Simulation summary

At the PBEsol level, OsTaLi2O6 (R3, no. 146) shows a magnetic moment of 0.21 μ_B/atom. At the r2SCAN level, NiTlCs2F6 (Fm-3m, no. 225) shows a magnetic moment of 0.11 μ_B/atom.